Calculated properties

a-InGaZnO4 (cooling rate 3 K/ps), Zn atom (bonded to 4 O; to 5 O without the defect; 3.45 Å from the defect) at an O vacancy (charge +2; the missing O was bonded to 1 In, 1 Ga and 1 Zn; nearest metals Zn at 2.3 Å, Zn at 2.8 Å, Ga at 3.0 Å, Ga at 3.0 Å and In at 3.2 Å)
functional: r2SCAN meta-GGA
remark: such values missed their lab check; a learned potential made the glass
zinc-67 quadrupolar coupling C_Q: 17.8 MHz
quadrupolar asymmetry parameter η_Q: 0.04